DFT results

* NiSb/Si (110) interface: r2SCAN with HSE06 band edges (remark: this method failed its lab check) E_c − E_F at the interface 0.54 eV, E_F − E_v at the interface 0.58 eV